DFT results

Crystal; Case; Method; Remark; log10(k_∞/cm³ molecule⁻¹ s⁻¹) at 100 °C; log10(k_∞/cm³ molecule⁻¹ s⁻¹) at 200 °C; log10(k_∞/cm³ molecule⁻¹ s⁻¹) at 300 °C; log10(k_∞/cm³ molecule⁻¹ s⁻¹) at 400 °C
gas-phase reaction MoOF4 + SiH(OSiH3)3 → Mo(Si(OSiH3)3)(OH)F4; "second reactant: a molecular model of a hydride; surface modeled: silica"; transition-state theory with Eckart tunneling on PBE0-D3(BJ)//ωB97X-D3(BJ); not checked against measurements; -43.6; -37.7; -33.7; -30.9
gas-phase protolysis SiH3N(CH3)2 + N2H4 → SiH2(N(CH3)2)(NHNH2) + H2; -; transition-state theory with Eckart tunneling on PW6B95-D3(BJ)//ωB97X-D3(BJ); the same calculation in ωB97M-V missed its lab check on rates; -32.7; -29.1; -26.6; -24.8
the gas-phase addition Mo((CH3)3CN)2(N(CH3)2)2 + H2 → MoH((CH3)3CNH)((CH3)3CN)(N(CH3)2)2; -; transition-state theory with Eckart tunneling on PW6B95-D3(BJ)//ωB97X-D3(BJ); "not checked against measurements; may be far slower at low pressure"; -34.7; -30.3; -27.4; -25.2
metathesis reaction ScBr₃ + SiH₂Cl₂ → ScBr₂Cl + SiH₂BrCl in the gas phase; -; transition-state theory with Eckart tunneling on PW6B95-D3(BJ)//ωB97X-D3(BJ); not checked against measurements; -16.1; -15.8; -15.6; -15.4